Task: estimate the r²SCAN result for Cu2Ag2Zn3 in C2/m.
Answer: plasma frequency ωp 8.31 eV, rms electron group velocity at EF 11.9 ×10⁵ m/s, ρ·λ 8.90 ×10⁻¹⁶ Ω m², minimum unscreened plasma frequency 7.55 eV, ωp,max 8.88 eV and ρλ product along the best axis 7.98 ×10⁻¹⁶ Ω m²

Q: What does r²SCAN give for Y2ScGa9 in P4/mmm?
A: The plasma frequency ωp is 6.38 eV, the rms electron group velocity at EF is 8.27 ×10⁵ m/s, the ρ·λ is 10.8 ×10⁻¹⁶ Ω m², the minimum unscreened plasma frequency is 6.36 eV, the ωp,max is 6.39 eV and the ρλ product along the best axis is 10.7 ×10⁻¹⁶ Ω m².

Q: What does r²SCAN give for Sc4Rh7Sn6 in Im-3m?
A: The plasma frequency ωp is 2.79 eV, the rms electron group velocity at EF is 3.48 ×10⁵ m/s and the ρ·λ is 23.4 ×10⁻¹⁶ Ω m².

Task: estimate the r²SCAN result for Mg3Pt2Sn in Pmc21.
Answer: plasma frequency ωp 4.73 eV, rms electron group velocity at EF 6.37 ×10⁵ m/s, ρ·λ 15.6 ×10⁻¹⁶ Ω m², minimum unscreened plasma frequency 3.92 eV, ωp,max 5.57 eV and ρλ product along the best axis 12.2 ×10⁻¹⁶ Ω m²

Q: What does r²SCAN give for Sc2ZnSe in Cmcm?
A: The plasma frequency ωp is 3.21 eV, the rms electron group velocity at EF is 3.47 ×10⁵ m/s, the ρ·λ is 18.4 ×10⁻¹⁶ Ω m², the minimum unscreened plasma frequency is 2.80 eV, the ωp,max is 3.42 eV and the ρλ product along the best axis is 16.2 ×10⁻¹⁶ Ω m².

Task: estimate the r²SCAN result for Chevrel phase InMo6Se8.
Answer: plasma frequency ωp 1.41 eV, rms electron group velocity at EF 1.50 ×10⁵ m/s, ρ·λ 43.5 ×10⁻¹⁶ Ω m², minimum unscreened plasma frequency 1.36 eV, ωp,max 1.50 eV and ρλ product along the best axis 40.4 ×10⁻¹⁶ Ω m²

Task: estimate the r²SCAN+rVV10 result for IrPdBi6 in R-3.
Answer: plasma frequency ωp 4.31 eV, rms electron group velocity at EF 6.12 ×10⁵ m/s, ρ·λ 17.2 ×10⁻¹⁶ Ω m², minimum unscreened plasma frequency 3.83 eV, ωp,max 4.53 eV and ρλ product along the best axis 15.8 ×10⁻¹⁶ Ω m²

Task: estimate the r²SCAN result for SrAgAlSn2 in I-4m2.
Answer: plasma frequency ωp 3.36 eV, rms electron group velocity at EF 6.13 ×10⁵ m/s, ρ·λ 28.5 ×10⁻¹⁶ Ω m², minimum unscreened plasma frequency 2.75 eV, ωp,max 3.63 eV and ρλ product along the best axis 25.1 ×10⁻¹⁶ Ω m²

Q: What does r²SCAN give for ordered CrAs0.25P0.75 in Pmm2?
A: The plasma frequency ωp is 2.45 eV, the rms electron group velocity at EF is 3.13 ×10⁵ m/s, the ρ·λ is 28.4 ×10⁻¹⁶ Ω m², the minimum unscreened plasma frequency is 1.84 eV, the ωp,max is 2.99 eV and the ρλ product along the best axis is 19.8 ×10⁻¹⁶ Ω m².

Task: estimate the r²SCAN result for Ti3V3Ir2 in R32.
Answer: plasma frequency ωp 2.31 eV, rms electron group velocity at EF 1.96 ×10⁵ m/s, ρ·λ 19.7 ×10⁻¹⁶ Ω m², minimum unscreened plasma frequency 2.26 eV, ωp,max 2.39 eV and ρλ product along the best axis 18.2 ×10⁻¹⁶ Ω m²

Task: estimate the r²SCAN result for TiCrSi4 in P2.
Answer: plasma frequency ωp 1.52 eV, rms electron group velocity at EF 1.85 ×10⁵ m/s, ρ·λ 43.5 ×10⁻¹⁶ Ω m², minimum unscreened plasma frequency 1.12 eV, ωp,max 1.86 eV and ρλ product along the best axis 29.6 ×10⁻¹⁶ Ω m²

Q: What does r²SCAN give for SrAg2Au3 in P6/mmm?
A: The plasma frequency ωp is 5.92 eV, the rms electron group velocity at EF is 9.35 ×10⁵ m/s, the ρ·λ is 13.8 ×10⁻¹⁶ Ω m², the minimum unscreened plasma frequency is 5.33 eV, the ωp,max is 6.95 eV and the ρλ product along the best axis is 10.7 ×10⁻¹⁶ Ω m².